Calculated properties

crystal & space group & case & functional & remark & result & experimental value \\
\hline
SrAu2AgAl2 & - & (11-20) film, t ≈ 9 Å, outermost Ag atoms replaced with Li & r2SCAN & doubtful & average DOS within approximately ±0.2 eV of the Fermi level 0.548 states/eV per atom & - \\
Al4N2AsP & Cc, monoclinic & - & HSE06 & - & calculated bandgap energy 0.5 eV & - \\
Ta3Mo4Cr (1 1 0) & P4/mmm, tetragonal & 11.1 Å thick film & HSEsol & - & work function φ 4.7 eV & - \\
BaI4 & P-1 & (010) surface, 15.7 Å film & r2SCAN & - & ionization potential (IP) 6.1 eV & - \\
SrPtO3 (1 1 0) & Cmcm, orthorhombic & 9.2 Å thick film & r2SCAN & - & E_surf 1.6 J/m² & - \\
Ti4Co7Ge6 & Im-3m, cubic & - & SG4 & - & average DOS within approximately ±0.4 eV of the Fermi level 0.773 states/eV per atom & - \\
Hf3ZrRh4Cu4Zn4 & I222, orthorhombic & - & r2SCAN & - & calculated density 10.83 g cm⁻³; average nearest-neighbor distance 2.724 Å; a 5.638 Å; b-axis lattice constant 7.498 Å; cell length c 11.27 Å; average nearest-neighbor distance around Hf (CN = 12) 2.760 Å & - \\
Na4LiI5 & R-3m, rhombohedral & - & LDA & - & calculated maximum gap around the Fermi energy 3.414 eV; calculated E_LUMO − E_HOMO 3.414 eV & - \\
ScCuSnS3 & Cmc2_1, orthorhombic & substitutional chlorine on the sulfur site (next to 1 Cu, 2 Sc and 1 Sn), 8.33% Cl substitution & HSE06 & - & calculated maximum gap around the Fermi energy 1.470 eV; calculated E_LUMO − E_HOMO 0.000 eV & - \\
W2RuNi & - & (100) film, film thickness ca. 8 Å, Miller indices {110} in the underlying tetragonal lattice, Rh substitution at the outermost Ni positions & vdW-DF3-opt2 & - & work function φ 5.0 eV & - \\
LaPt5Sb & P-1, triclinic & neutral vacant antimony site, pure-element reservoirs, 42-atom supercell & r2SCAN+rVV10 & doubtful: it includes the strain energy of another functional's geometry & E_f 3.2 eV & - \\
ferroelectric LiNbO3 & - & substitutional bismuth on the lithium site, substitution level 1/8 & HSE06 & doubtful: the moment doesn't fit the electron count, so bands are partly filled on this k-mesh & calculated maximum gap around the Fermi energy 3.332 eV; calculated E_LUMO − E_HOMO 0.000 eV; total magnetic moment per cell 0.750 μ_B; maximum spin magnetic moment on a single atom 0.166 μ_B & undoped LiNbO3 (ferroelectric, R3c): optical gap = 3.78 eV (direct, optical absorption) \\
YPd3Au4 & I4/mmm, tetragonal & - & MACE-MPA-0 (machine-learned potential) & - & bulk modulus B0 122 GPa & - \\
CoAlGe & P4/nmm, tetragonal & - & HSE06 & - & average DOS within approximately ±0.4 eV of the Fermi level 0.257 states/eV per atom; spin polarization near the Fermi level 5.35 %; maximum spin magnetic moment on a single atom 0.876 μ_B & - \\
Hf2MnIn (1 1 0) & P4/mmm, tetragonal & 8.9 Å thick film & vdW-DF-cx & - & work function φ 4.4 eV & - \\
CdZn4S3Te2 (0 1 0) & Imm2, orthorhombic & 8.1 Å thick film & HSE06 & - & calculated Eg (direct) 1.827 eV & - \\
Ge4Si3 & Cm & neutral Li interstitial, 42-atom cell, Ge-rich & r2SCAN-L & doubtful: it includes the strain energy of another functional's geometry & E_f 0.5 eV & - \\
V3C & Pnma, orthorhombic & - & r2SCAN & - & formation energy -0.4 eV per atom & - \\
V2ZnN & P6_3/mmc, hexagonal & - & r2SCAN+rVV10 & - & cell volume per atom 11 Å³ per atom & - \\
Cu2Ag7 & P-31m & - & r2SCAN & - & calculated bandgap energy 0.0 eV & - \\
YNiGeSi & Cmcm & (001) surface, 8.0 Å film & rMS-RPBEl & - & work function φ 4.0 eV & - \\
CdSn2S3 & Imm2 & neutral S vacancy (4-fold site), 30-atom cell & HSE06 & - & calculated maximum gap around the Fermi energy 1.298 eV; calculated E_LUMO − E_HOMO 1.298 eV & - \\
Cs4HgP2 & R-3m & neutral Hg-on-P antisite, 28-atom cell & PBEsol & - & calculated maximum gap around the Fermi energy 0.439 eV; calculated E_LUMO − E_HOMO 0.000 eV & - \\
paramontroseite VO2 & Pnma & Ru substituting for V, 12.5% Ru & MS-B86bl & doubtful & average DOS within approximately ±0.4 eV of the Fermi level 0.356 states/eV per atom; spin polarization near the Fermi level 89.38 %; total magnetic moment per cell 5.002 μ_B; maximum spin magnetic moment on a single atom 1.179 μ_B & - \\